Calculated properties

| Crystal | Space group | Theory | Result |
|---|---|---|---|
| barite-type europium(II) sulfate | - | r2SCAN meta-GGA | local magnetic moment on Eu 6.80 μB |
| MnAlSi | Pnma | r2SCAN shifted to the HSE06 gap | real part of the refractive index for E ∥ a at 589 nm 4.34; refractive index along the b axis at 589 nm 4.29; refractive index for 589 nm light polarised parallel to the c-axis 4.54 |
| MgNiZn | Imma, orthorhombic | r2SCAN meta-GGA | Ni NQCC (absolute value) 19.6 MHz; highest Ni NQR frequency 9.79 MHz; V$_{zz}$(Zn) -7.97 ×10²¹ V/m²; η of the EFG at Zn 0.61; Zn NQCC (absolute value) 23.5 MHz; highest Zn NQR frequency 6.64 MHz |
| Zr3FeGe2 | Pnma | r2SCAN meta-GGA | mean Bader atomic volume of zirconium 16.1 Å3; mean Bader atomic volume of iron 16.1 Å3; mean Bader atomic volume of germanium 23.5 Å3 |
| MoFeSi | Pnma, orthorhombic | HSE06 hybrid DFT | calculated electronic band gap 0.00 eV |
| MnNi$_{7}$As$_{2}$Te$_{2}$ | I4/mmm, tetragonal | r2SCAN meta-GGA | electron occupation of the 3d subshell per manganese atom 5.6; occupied Mn 3d band centre relative to E$_{F}$ -2.72 eV; electron occupation of the 3d subshell per nickel atom 8.9; occupied Ni 3d band centre relative to E$_{F}$ -2.06 eV; electron occupation of the 4s subshell per arsenic atom 1.7; occupied As 4s band centre relative to E$_{F}$ -11.51 eV |
| Cr$_{2}$RhIr | Cmmm, orthorhombic | r2SCAN meta-GGA | electron occupation of the 3d subshell per chromium atom 4.9; occupied Cr 3d band centre relative to E$_{F}$ -2.01 eV; electron occupation of the 4d subshell per rhodium atom 8.3; occupied Rh 4d band centre relative to E$_{F}$ -2.86 eV; electron occupation of the 5d subshell per iridium atom 8.0; occupied Ir 5d band centre relative to E$_{F}$ -3.22 eV |
| Ba2GeTe3 | C2/c | r2SCAN+rVV10 | CBM effective mass 0.56 m_0 |
| Zr$_{4}$As$_{3}$ | I$\bar{4}$3d, cubic | r2SCAN meta-GGA | position of the reflectivity dip 420 nm; R$_{min}$ at the reflectivity dip 36 % |
| Rb4NaCuO2Se | P4/mmm | r2SCAN+rVV10 | E(VB) − E(VB−1) 0.00 eV |
| La$_{2}$Pd$_{17}$ | R$\bar{3}$m, rhombohedral | r2SCAN meta-GGA | PDOS(E$_{F}$) of lanthanum 5d orbitals per eV per atom of La 0.23; PDOS(E$_{F}$) of lanthanum 4f orbitals per eV per atom of La 0.018; PDOS(E$_{F}$) of palladium 4d orbitals per eV per atom of Pd 1.17 |
| RaCeMn$_{2}$O$_{5}$ | P4/mmm, tetragonal | r2SCAN+U | average Bader charge of Ra 1.59 e; average Bader charge of Ce 2.22 e; average Bader charge of Mn 1.54 e; average Bader charge of O -1.38 e |